Relaxed structures from a DFT study of tricarbonyl(2,3-dimethylbutadiene)ruthenium adsorbed on amorphous Al2O3 with 7.2 OH per nm²

They can include metastable forms and reference structures, such as a clean host or a free molecule. Learned potentials proposed many of the starting structures, and made any amorphous part.

A slab (Al36C9H24O64Ru), relaxed in r2SCAN+rVV10 with the first 52 atoms held:
134
Lattice="10.3634 0 0 -0.0736 10.699 0 0 0 33" pbc="T T F"
H 0.559 4.656 5
H 9.607 0.713 5.199
H 5.632 10.403 5.731
O 0.467 5.129 5.829
O 9.748 10.666 5.761
H 9.216 6.821 6.071
O 5.081 10.394 6.52
H 5.85 3.325 6.611
H 1.074 0.032 6.696
O 8.667 6.339 6.703
O 9.895 2.857 6.856
O 7.309 9.059 6.923
O 7.394 1.112 7.008
O 5.21 2.731 7.013
O 2.407 3.369 7.13
Al 9.449 4.684 7.081
Al 1.776 5.05 7.104
O 2.843 6.349 7.106
Al 8.641 10.293 7.097
O 1.708 0.529 7.281
Al 1.059 2.227 7.485
Al 5.694 1.061 7.626
O 7.882 4.029 7.639
O 9.609 8.793 7.656
Al 5.698 9.097 7.78
Al 8.473 2.212 7.85
Al 8.071 7.673 7.858
O 3.776 9.044 8.201
Al 3.864 3.176 8.336
O 0.419 4.942 8.326
O 9.387 0.712 8.424
Al 3.141 7.388 8.432
O 4.031 1.361 8.509
O 6.329 7.542 8.528
Al 2.936 10.63 8.5
O 5.972 10.427 8.972
Al 6.879 4.149 9.114
O 0.801 2.328 9.245
O 5.134 4.168 9.174
Al 10.305 8.272 9.16
O 1.593 7.613 9.329
O 9.011 7.104 9.36
O 7.605 2.534 9.503
O 2.728 4.054 9.619
Al 0.226 0.58 9.739
O 4.096 6.629 9.674
Al 0.954 4.024 9.782
O 1.936 10.629 9.955
O 7.274 5.504 10.122
Al 5.875 6.843 10.183
O 9.971 9.604 10.252
Al 4.009 4.947 10.604
Al 5.895 10.113 10.641
Al 8.888 5.94 10.715
O 10.05 4.548 10.951
Al 8.024 1.813 11.083
Al 1.986 7.263 11.082
O 9.747 1.319 11.215
O 6.38 8.445 11.206
O 4.392 10.524 11.494
O 6.889 0.555 11.575
O 2.478 5.647 11.568
O 5.23 5.977 11.621
O 4.528 3.558 11.734
O 0.261 7.414 11.661
Al 2.555 10.388 11.685
Al 10.092 9.117 11.899
O 2.735 8.527 12.063
O 7.664 3.126 12.175
O 2.313 1.419 12.319
O 8.601 5.92 12.534
O 0.882 10.216 12.533
Al 0.402 1.194 12.715
Al 6.029 3.339 12.744
Al 3.505 2.586 12.794
Al 9.64 4.348 12.806
Al 7.066 8.492 12.896
Al 5.357 0.23 13.03
O 8.817 8.616 12.97
O 0.304 2.91 13.325
Al 2.267 5.351 13.309
Al 5.137 6.137 13.326
O 5.088 1.914 13.46
O 0.546 5.492 13.532
Al 9.954 7.021 13.459
H 1.232 3.243 13.636
O 2.657 3.736 13.783
O 6.486 7.14 13.843
O 6.628 9.998 13.795
O 9.423 0.913 13.95
O 6.041 4.699 13.885
O 3.495 6.562 13.886
Al 2.849 8.331 13.932
O 3.89 9.987 13.901
Al 7.632 5.61 14.193
O 0.99 8.028 14.17
O 8.66 4.117 14.359
Al 8.051 10.657 14.674
Al 9.193 2.505 14.89
H 3.896 10.075 14.87
O 8.884 6.742 14.953
H 0.841 8.325 15.076
O 7.662 1.558 15.422
H 8.6 7.582 15.37
H 4.452 1.944 15.656
O 3.001 8.611 15.702
O 8.478 9.41 15.807
H 6.951 1.837 16.011
H 3.462 3.642 15.996
O 10.222 2.531 16.276
H 3.124 7.847 16.264
H 0.441 3.285 16.375
H 5.323 0.593 16.512
O 6.874 5.182 16.483
C 4.711 1.489 16.602
H 8.889 9.664 16.635
C 6.298 4.343 17.029
C 3.363 3.78 17.067
H 2.936 4.736 17.354
C 3.764 1.462 17.684
C 3.046 2.67 17.919
Ru 5.243 3.108 18.016
H 2.709 10.315 18.012
C 3.564 0.217 18.49
H 4.397 10.311 18.49
H 1.076 2.446 18.647
C 6.609 2.028 18.819
C 2.041 2.806 19.02
O 7.418 1.347 19.256
H 1.917 3.852 19.301
H 3.271 0.413 19.519
C 5.036 4.202 19.569
H 2.298 2.234 19.91
O 4.881 4.85 20.5

A slab (Al36C9H24O64Ru), relaxed in r2SCAN+rVV10 with the first 52 atoms held:
134
Lattice="10.3634 0 0 -0.0736 10.699 0 0 0 33" pbc="T T F"
H 0.559 4.656 5
H 9.607 0.713 5.199
H 5.632 10.403 5.731
O 0.467 5.129 5.829
O 9.748 10.666 5.761
H 9.216 6.821 6.071
O 5.081 10.394 6.52
H 5.85 3.325 6.611
H 1.074 0.032 6.696
O 8.667 6.339 6.703
O 9.895 2.857 6.856
O 7.309 9.059 6.923
O 7.394 1.112 7.008
O 5.21 2.731 7.013
O 2.407 3.369 7.13
Al 9.449 4.684 7.081
Al 1.776 5.05 7.104
O 2.843 6.349 7.106
Al 8.641 10.293 7.097
O 1.708 0.529 7.281
Al 1.059 2.227 7.485
Al 5.694 1.061 7.626
O 7.882 4.029 7.639
O 9.609 8.793 7.656
Al 5.698 9.097 7.78
Al 8.473 2.212 7.85
Al 8.071 7.673 7.858
O 3.776 9.044 8.201
Al 3.864 3.176 8.336
O 0.419 4.942 8.326
O 9.387 0.712 8.424
Al 3.141 7.388 8.432
O 4.031 1.361 8.509
O 6.329 7.542 8.528
Al 2.936 10.63 8.5
O 5.972 10.427 8.972
Al 6.879 4.149 9.114
O 0.801 2.328 9.245
O 5.134 4.168 9.174
Al 10.305 8.272 9.16
O 1.593 7.613 9.329
O 9.011 7.104 9.36
O 7.605 2.534 9.503
O 2.728 4.054 9.619
Al 0.226 0.58 9.739
O 4.096 6.629 9.674
Al 0.954 4.024 9.782
O 1.936 10.629 9.955
O 7.274 5.504 10.122
Al 5.875 6.843 10.183
O 9.971 9.604 10.252
Al 4.009 4.947 10.604
Al 5.885 10.12 10.641
Al 8.891 5.935 10.697
O 10.055 4.549 10.952
Al 8.015 1.815 11.089
Al 1.993 7.27 11.086
O 9.745 1.325 11.221
O 6.375 8.449 11.19
O 4.389 10.534 11.505
O 6.888 0.549 11.577
O 2.481 5.652 11.576
O 5.234 5.975 11.621
O 0.272 7.426 11.665
Al 2.553 10.401 11.677
O 4.515 3.571 11.768
Al 10.103 9.129 11.898
O 2.736 8.538 12.065
O 7.622 3.113 12.185
O 2.307 1.441 12.277
O 8.615 5.937 12.505
O 0.889 10.227 12.533
Al 0.416 1.208 12.722
Al 3.488 2.587 12.819
Al 6.005 3.332 12.789
Al 9.682 4.371 12.806
Al 7.07 8.508 12.868
Al 5.359 0.231 13.043
O 8.822 8.623 12.964
O 0.302 2.921 13.341
Al 2.271 5.359 13.323
Al 5.127 6.147 13.324
O 5.059 1.906 13.497
O 0.55 5.516 13.537
Al 9.96 7.044 13.458
H 1.242 3.256 13.661
O 2.629 3.739 13.8
O 6.491 7.149 13.802
O 6.638 9.991 13.784
O 6.041 4.72 13.918
O 3.495 6.576 13.888
Al 2.847 8.341 13.939
O 3.943 9.933 13.921
O 9.426 0.92 13.951
Al 7.637 5.635 14.084
O 0.982 8.047 14.172
O 8.646 4.148 14.322
Al 8.054 10.65 14.658
Al 9.125 2.518 14.843
O 8.854 6.74 14.941
H 3.972 10.004 14.891
O 2.004 0.998 15.141
H 0.854 8.332 15.086
O 7.594 1.555 15.334
H 8.569 7.585 15.345
O 2.962 8.601 15.721
O 8.484 9.416 15.804
C 2.422 1.528 16.068
H 7.011 1.793 16.061
O 10.021 2.632 16.318
H 3.02 7.809 16.257
H 10.308 3.52 16.539
H 8.99 9.656 16.582
O 2.185 5.089 16.864
C 2.486 4.031 17.195
C 4.865 2.465 17.536
O 6.015 2.545 17.479
H 0.881 10.002 17.476
H 10.262 0.719 17.713
Ru 2.994 2.269 17.732
H 3.146 10.097 18.006
C 0.592 0.034 18.203
C 3.097 0.261 18.653
C 1.76 0.764 18.801
H 9.987 2.52 18.773
H -0.012 10.188 18.991
H 3.793 0.314 19.481
C 1.618 2.026 19.451
C 0.287 2.692 19.621
H 0.414 3.767 19.753
C 2.84 2.651 19.89
H 2.753 3.67 20.25
H 3.591 2.066 20.408
H 10.164 2.309 20.524
